formula & system & functional & remark & vertical level above valence band of amorphous InGa3Zn2O8 (charge +1 to +2) [eV] & relaxation energy after the vertical transition (charge +1 to +2) [eV] & mass-weighted displacement ΔQ between the charge states (+2/+1) [amu^½ Å] \\
\hline
vacant O site near the boundary between non-crystalline Al2O3 and non-crystalline InGa3Zn2O8 & z = 0.3 Å into a-InGa3Zn2O8 (z = 0 at interface 1), bonding neighbors: 1 Al, 1 Ga, 1 Zn & HSE06 & one site in one model; one charge is only metastable; the glass itself may hold the carrier; includes a wider rearrangement of the stack; not converged with the cell's size; a lower structure may be missing; this method missed its lab check; includes rebonding & 0.57 & 3.13 & 12.0 \\